Within r2SCAN, In on Hf's site near the interface of amorphous HfO2 on amorphous InGa3Zn2O8 (1.8 Å into the amorphous HfO2 from interface 1, at a site bonded to 6 O) (remark: one site in one model; involves a charge at which the stack's own anions bond to each other; the same calculation in HSE06 missed its lab check) is found to have a Fermi level above the amorphous InGa3Zn2O8 VBM at which charge states +1 and -1 have equal formation energy of 0.82 eV.